* clean rutile TiO₂(110), surface Ti atom (bonded to 5 O, and to C of the adsorbate; 0.9 Å below the adsorbate-free surface's top heavy atom) beside the adsorbed product of the step ZnEt2 → ZnEt* + Et*, areal coverage of 0.87 per square nanometer: r²SCAN ΔSCF on r²SCAN+rVV10 geometries (remark: its lab check passed, but had no case like this; its calibration, in a metal, may not carry over; the product may have lower forms; less sure, as electrons probably drifted into a level that the hole pulls down; less sure for a transition metal in a compound) EB(Ti 2p3/2) (adsorbate-free surface E_vac = 0, calibrated to one experimental line) 463.24 eV